DFT results

At the B2GP-PLYP-D3(BJ)//ωB97X-D3(BJ) level, gaseous Mo(allyl)(CO)⁻ (triplet, anion of: (allyl)(carbonyl)molybdenum) (remark: a ground state's spin is unsure; spin-contaminated) shows an electronic energy of the quintet relative to the triplet of 0.23 eV.
According to r2SCAN, an O atom (bonded to 3 In; 3.44 Å from the defect) at an O vacancy holding one H (charge +1; as H on metal; the missing O was bonded to 3 In and 1 Zn; nearest metals Zn at 1.8 Å, In at 2.1 Å, In at 2.4 Å, In at 2.5 Å and Ga at 3.6 Å) in a-InGaZnO₄ (remark: such values missed their lab check; a learned potential made the glass) has a quadrupole coupling C_Q of ¹⁷O of 4.97 MHz and a field-gradient asymmetry η of 0.44.
At the r2SCAN level, migration of the N interstitial in monoclinic HfO₂ (P2₁/c, No. 14) (path: the lowest for long-range travel within one plane, charge +3) (remark: not checked against measurements) shows a lowest principal value of the saddle's elastic dipole less the ground state's orientation average (positive if it expands the crystal) of 1.8 eV, a middle principal value of the saddle's elastic dipole less the ground state's orientation average (positive if it expands the crystal) of 6.1 eV and a highest principal value of the saddle's elastic dipole less the ground state's orientation average (positive if it expands the crystal) of 15.1 eV.
According to PBEsol ΔSCF on r²SCAN+rVV10 geometries, a surface Zr atom (bonded to 6 O, and to O of the adsorbate; 1.8 Å below the adsorbate-free surface's top heavy atom) beside reacted MeSO3H (split into CH3O3S (on Zr) and H (on O)) on ZrO₂(1̄11) (monoclinic, hydroxylated, bridging OH at 4.5 nm⁻²) (adsorbed at an areal density of 0.75/nm²) (remark: its lab check passed, but had no case like this; other products may be lower; less sure for a transition metal in a compound) has a core-level Zr 3d5/2 binding-energy shift (relative to the substrate's own line) of 0.16 eV.
According to HSE06-D3(BJ)//r²SCAN+rVV10, the reaction [C2H3O2]* + WCl5 → Cl* + [C2H3O2]WCl4 at a full inhibitor layer of acetic acid (bound by AcOH + OH* → C2H3O2* + H2O; 3.4 per nm²) on amorphous SiO₂ with 4.1 OH/nm² (simulation cell cross-section 1.45 nm²) (remark: not checked against measurements; one patch of a glass that a learned potential made; the slab has a lower form) has a reaction energy (from the separated reactants to the adsorbed products) of -1.04 eV and a reaction energy (from the separated reactants to the separated products) of -0.11 eV.
At the HSE06 on r²SCAN geometries level, an O atom (of a hydroxyl; neighbours Zn at 2.01 Å (which has 4 O), Zn at 2.23 Å (4 O), Zn at 2.32 Å (4 O), In at 2.47 Å (6 O); H at 0.989 Å; 0.99 Å from the defect) at an O vacancy holding two H (charge +2; as one H on metal and a hydroxyl; the missing O was bonded to 2 In and 2 Zn; nearest metals Zn at 1.8 Å, Zn at 2.3 Å, In at 2.5 Å, In at 2.6 Å and Zn at 2.8 Å) in amorphous indium zinc oxide with an atomic In:Zn ratio of 1:3 (remark: such values missed their lab check; a learned potential made the glass) shows a quadrupole coupling C_Q of ¹⁷O of -5.46 MHz and a field-gradient asymmetry η of 0.60.
According to HSE06 on r²SCAN geometries, an O atom (bonded to 2 Ga and 1 Zn; 3.31 Å from the defect) at interstitial H (charge -1; as a hydroxyl; nearest metals Ga at 2.3 Å, Zn at 2.5 Å, Ga at 2.8 Å, Zn at 2.8 Å and Ga at 2.9 Å) in amorphous 1:3:2 indium-gallium-zinc oxide (remark: such values missed their lab check; a learned potential made the glass; metals trap two of the electrons, and in HSE06 such forms are almost never as stable as charge +1) has a quadrupole coupling C_Q of ¹⁷O of 6.06 MHz.
At the r2SCAN level, an H atom (of a hydroxyl; nearest O at 0.979 and 2.04 Å; its O has In at 2.19 Å (which has 5 O), In at 2.25 Å (6 O), In at 2.42 Å (6 O)) at an O vacancy holding two H (charge +2; as one H on metal and a hydroxyl; the missing O was bonded to 4 In; nearest metals In at 2.1 Å, In at 2.2 Å, In at 2.7 Å, In at 3.1 Å and In at 3.5 Å) in amorphous indium zinc oxide with an atomic In:Zn ratio of 2:1 (remark: such values missed their lab check, which had only other elements; a learned potential made the glass) shows a quadrupole coupling C_Q of ²H of 0.255 MHz and a field-gradient asymmetry η of 0.08.
According to r²SCAN+rVV10, SiH₃ on an initially clean (111) surface of CoSi₂, topmost layers Si-Co-Si (non-dissociative adsorption, θ = 0.91 nm⁻²) has a deformation energy of the surface of 0.13 eV, a deformation energy of the adsorbate of 0.67 eV, an interaction energy of the deformed adsorbate and surface of -3.60 eV, a nonlocal dispersion term of the adsorption energy of -0.22 eV, a zero-point energy change on adsorption of 0.08 eV and a highest harmonic wavenumber of the adsorbate of 2187 cm-1.
At the optB88-vdW level, W(CO)₆ on the bare (001) surface of TiSi₂ in the C54 structure (non-dissociative adsorption, θ = 0.64 nm⁻²) (remark: the thin slab distorts; the surface is metastable, as it has a lower form; at best metastable, as a reacted form is lower in r2SCAN+rVV10) shows a shortest bond from adsorbate O to surface Ti of 1.90 Å.
At the rev-vdW-DF2//r²SCAN+rVV10 level, the reaction GeH4(g) + H* → GeH3* + H2(g) (exchange with a surface group; the molecule's Ge atom gives one of its own H atoms to the leaving group, and takes the surface's) at a surface Si atom at a step's edge on H-covered Si(001)-2×1 with unrebonded SB steps (4.73 nm² cell) (remark: not checked against measurements) shows an adsorption energy before reaction (negative if bound) of -0.20 eV, a reaction energy (from the separated reactants to the separated products) of -0.16 eV, a reaction energy (from the separated reactants to the adsorbed products, before desorption) of -0.21 eV and a desorption energy of the gaseous product of 0.04 eV.
According to r²SCAN+rVV10//rev-vdW-DF2, NH₃* → NH₂* + H* on acac-precovered Rh(111) (1.9 acac/nm²) (1.57 nm² cell, acac: acetylacetonate) (remark: not checked against measurements; the slab's lower magnetic state isn't used) has a reaction energy (each species adsorbed separately) of 0.27 eV.
According to binary-encounter-Bethe (BEB) theory on Hartree-Fock orbitals with an ωB97M-V threshold, gaseous SiMe3(dmae) (name: (2-dimethylaminoethoxy)trimethylsilane) (remark: not checked against measurements) has a total electron-impact ionization cross section at 70 eV of 25.6 Å², a total electron-impact ionization cross section at 100 eV of 25.1 Å², a total electron-impact ionization cross section at 200 eV of 20.0 Å², a total electron-impact ionization cross section at 500 eV of 11.8 Å² and a total electron-impact ionization cross section at 1000 eV of 7.14 Å².
According to PBE0-D3(BJ)//ωB97X-D3(BJ), gaseous WCp(NO)⁺ (doublet, cation of: (cyclopentadienyl)(nitrosyl)tungsten) has an electronic energy of the sextet relative to the doublet of 0.44 eV and an electronic energy of the quartet relative to the doublet of 0.54 eV.
According to PBEsol on r²SCAN+rVV10 geometries, a rutile TiO₂/SiO₂ (100) superlattice (bilayer period of 5 + 1 cation planes, zero-stress P2/m phase, directions indexed as in ideal rutile) (remark: not checked against measurements) has a mean Born effective charge of O along a of -2.82 e, a mean Born effective charge of O along b of -2.78 e and a mean Born effective charge of O along c of -3.53 e.
According to r²SCAN+rVV10, the reaction Si-N + HCl → Si-Cl + H-N of one molecule with one Si-N bond in Si₃N₄ (amorphous) (for one 1.8 Å Si–N linkage taken as typical, its attacked Si starting with 4 bonds to N and its outgoing N with 3 to Si at 100° and 135° to the linkage, once the molecule has reacted) (remark: a learned potential made the glass; other bonds change too; the molecule splits at another bond first) has a distance from the attacked Si to the leaving N of 3.61 Å, a distance from the attacked Si to the molecule's Cl of 2.18 Å, a distance from the molecule's Cl to the transferred H of 2.53 Å and a distance from the leaving N to the transferred H of 1.02 Å.